{"formula": "Ni12AlGe3 (nickel aluminum germanide)", "sg": "#123", "xc": "DFT (r2SCAN)", "cell volume per atom [Å³ per atom]": 11}
{"formula": "MgO", "sg": "Ibam", "xc": "DFT (r2SCAN)", "nearest-neighbour Mg–O distance [Å]": 1.99}
{"formula": "C3H9Br2N", "sg": "P21/c", "xc": "hybrid DFT (HSE06)", "computed band gap E_g [eV]": 5.7}
{"formula": "intermetallic ZrTa2Ga2", "sg": "#127", "xc": "DFT (r2SCAN)", "lightness in the CIE L*a*b* color space": 73, "CIE 1976 a* coordinate": 0.00, "b* value": 0.00, "C* value in CIELAB color space": 0.00}
{"formula": "YMn2PaO8 (yttrium manganese protactinium oxide)", "sg": "#5", "xc": "r²SCAN+U shifted to the HSE06 gap", "direct absorption edge (α = 1 μm⁻¹) [eV]": 3.11, "computed absorption onset energy minus bandgap [eV]": 0.24, "direct absorption edge (α = 10 μm⁻¹) [eV]": 3.61, "direct absorption coefficient at 589 nm [per μm]": 0.00, "ideal solar cell efficiency for a 0.5 μm thick absorber with direct absorption only [%]": 3.5}
{"formula": "LiV2O2F3", "sg": "#9", "xc": "hybrid DFT (HSE06)", "computed smallest direct band-gap energy E_g,dir [eV]": 2.69}
{"formula": "La3GaCrS7 (lanthanum gallium chromium sulfide)", "sg": "#173", "xc": "DFT (r2SCAN)", "bandgap pressure coefficient α_P [meV/GPa]": 12.0, "computed band gap volume deformation potential [eV]": -0.72, "computed logarithmic volume derivative of the minimum direct bandgap [eV]": -0.80, "logarithmic derivative of the magnetic moment with respect to volume": 0.11, "K [GPa]": 60.2}
{"formula": "RbFe(SO4)2", "sg": "#12", "xc": "r²SCAN+U shifted to the HSE06 gap", "direct absorption edge (α = 1 μm⁻¹) [eV]": 3.80, "computed absorption onset energy minus bandgap [eV]": 0.11, "direct absorption edge (α = 10 μm⁻¹) [eV]": 3.94, "direct absorption coefficient at 589 nm [per μm]": 0.00, "ideal solar cell efficiency for a 0.5 μm thick absorber with direct absorption only [%]": 0.3}
{"formula": "intermetallic Y3PtIn5", "sg": "#189", "xc": "DFT (r2SCAN)", "E_form [eV per atom]": -0.8}
{"formula": "Sr5Sn2Bi2", "sg": "Cmce", "xc": "r²SCAN+rVV10", "mean atoms-in-molecules (AIM) charge on Sr [e]": 1.36, "mean atoms-in-molecules (AIM) charge on Sn [e]": -1.47, "mean atoms-in-molecules (AIM) charge on Bi [e]": -1.92}
{"formula": "intermetallic Y5Ru4Ag", "sg": "#123", "xc": "DFT (r2SCAN)", "C_abs/V of a small sphere in water (400–700 nm) [μm²/μm³]": 21, "C_abs/V of a small sphere in water (700–1350 nm) [μm²/μm³]": 7.3}
{"formula": "Pt2CuAg", "sg": "R-3m", "xc": "DFT (r2SCAN)", "ω_p [eV]": 7.06, "RMS Fermi velocity [×10⁵ m/s]": 8.62, "interconnect figure of merit ρλ [×10⁻¹⁶ Ω m²]": 8.65, "minimum plasma frequency [eV]": 5.06, "ω_p,max [eV]": 7.88, "ρ_0λ along the best axis [×10⁻¹⁶ Ω m²]": 7.03}
{"formula": "intermetallic Ba3Au4", "sg": "#63", "xc": "DFT (r2SCAN)", "mean atoms-in-molecules (AIM) charge on Ba [e]": 1.26, "mean atoms-in-molecules (AIM) charge on Au [e]": -0.95}
{"formula": "SrFeIrO5 (strontium iron iridium oxide)", "sg": "#2", "xc": "r²SCAN+U", "24 component of the elastic stiffness tensor in Voigt notation [GPa]": 24.9, "25 component of the elastic stiffness tensor in Voigt notation [GPa]": 19.2, "26 component of the elastic stiffness tensor in Voigt notation [GPa]": -16.9, "34 component of the elastic stiffness tensor in Voigt notation [GPa]": -25.9, "35 component of the elastic stiffness tensor in Voigt notation [GPa]": 6.9, "36 component of the elastic stiffness tensor in Voigt notation [GPa]": -15.2}
{"formula": "LiCuBr2 (lithium copper bromide)", "sg": "#122", "xc": "r²SCAN shifted to the HSE06 gap", "direct absorption edge (α = 1 μm⁻¹) [eV]": 3.57, "computed absorption onset energy minus bandgap [eV]": 0.08, "direct absorption edge (α = 10 μm⁻¹) [eV]": 5.26, "direct absorption coefficient at 589 nm [per μm]": 0.00, "ideal solar cell efficiency for a 0.5 μm thick absorber with direct absorption only [%]": 1.0}
{"formula": "intermetallic Sr3Mg2Ag4", "sg": "#12", "xc": "DFT (r2SCAN)", "interband ε_2 at 3 eV": 3.1, "interband ε_2 at 5 eV": 2.6}
{"formula": "CaIrBr6 (calcium iridium bromide)", "sg": "#12", "xc": "hybrid DFT (HSE06)", "computed band gap E_g [eV]": 1.1}
{"formula": "intermetallic Ag4In2Al", "sg": "#8", "xc": "DFT (r2SCAN)", "remark": "metallic, and in good metals electrons carry most of the heat", "bulk modulus divided by modulus of rigidity": 5.36, "longitudinal sound velocity [km/s]": 3.40, "shear wave velocity [km/s]": 1.31, "average sound velocity [km/s]": 1.49, "Debye temp. [K]": 167, "κ_L,min [W m-1 K-1]": 0.47}
{"formula": "Au3Bi2Sb2 (gold bismuth antimonide)", "sg": "#12", "xc": "r²SCAN+rVV10", "D(E_F) with spin-orbit interaction [per eV per atom]": 0.37}
{"formula": "intermetallic Sr2PtAu3Ga4", "sg": "#115", "xc": "DFT (r2SCAN)", "n(Ga 4p) per atom summed over filled states": 2.4, "E_F-referenced center of mass of the occupied Ga 4p partial DOS [eV]": -3.10}
{"formula": "intermetallic MgRh4Ir", "sg": "#12", "xc": "DFT (r2SCAN)", "ε_1 at 633 nm": -23, "imaginary part of the dielectric function at 633 nm": 28}
{"formula": "CdFe(SO4)2", "sg": "#12", "xc": "r²SCAN+U shifted to the HSE06 gap", "refractive index n_b at 589 nm": 1.71, "refractive index n at 17° from [100] (λ = 589 nm)": 1.72, "principal index of refraction at λ = 589 nm with vibration direction 19° from c": 1.74}
{"formula": "C7H6Br2N4Zn", "sg": "#14", "xc": "r²SCAN+rVV10", "conduction-band effective mass at 12° from the normal to the (001) plane [m_e]": 10, "electron effective mass along the b axis [m_e]": 16, "m_e* (12° from [100]) [m_e]": 33}
{"formula": "La4Cu4O4SeS3", "sg": "#99", "xc": "DFT (r2SCAN)", "electron density-of-states effective mass [m_e]": 0.83, "effective density of states at the conduction band edge at 300 K [cm⁻³]": 1.9e+19, "energy distance from the lowest conduction band to the next [eV]": 0.30, "hole effective mass m_h* [m_e]": 1.1, "m_h* (DOS) [m_e]": 2.4, "hole effective density of states (Nv) at 300 K [cm⁻³]": 9.1e+19}
{"formula": "Cr2Rh8Zn", "sg": "C2/m", "xc": "DFT (r2SCAN)", "E_form [eV per atom]": -0.1}
{"formula": "Hf4O (hafnium oxide)", "sg": "#64", "xc": "DFT (r2SCAN)", "C_abs/V of a small sphere in water (400–700 nm) [μm²/μm³]": 13, "C_abs/V of a small sphere in water (700–1350 nm) [μm²/μm³]": 4.8}
{"formula": "MnWO4 (manganese tungsten oxide)", "sg": "#14", "xc": "r²SCAN+U", "E_above_hull [meV per atom]": 95, "density ρ [g/cc]": 7.19, "observed": "MnWO4 (huebnerite, P2/c): density 7.12 g/cm³ (natural mineral)"}
{"formula": "C14H14ClNO5", "sg": "P21", "xc": "r²SCAN+rVV10", "magnitude of the Cl quadrupole coupling constant [MHz]": 69.2, "highest zero-field quadrupole resonance frequency of the Cl nuclei [MHz]": 34.6}
{"formula": "Tl4CaCdO8 (thallium calcium cadmium oxide)", "sg": "#160", "xc": "DFT (r2SCAN)", "resistivity–mean free path product along the worst axis [×10⁻¹⁶ Ω m²]": 534}
{"formula": "intermetallic HfCu4Al8", "sg": "#139", "xc": "DFT (r2SCAN)", "interband ε_2 at 3 eV": 24, "interband ε_2 at 5 eV": 7.3}
{"formula": "SrMnTi(PO4)3", "sg": "#9", "xc": "r²SCAN+U", "E_form [eV per atom]": -2.8}
{"formula": "PbInSeI", "sg": "#160", "xc": "r²SCAN with spin–orbit coupling", "SOC-induced valence-band spin splitting [meV]": 0.00, "linear spin-splitting coefficient for holes [eV Å]": 0.23, "conduction-band spin splitting [meV]": 340, "spin-splitting coefficient α for conduction electrons [eV Å]": 2.2}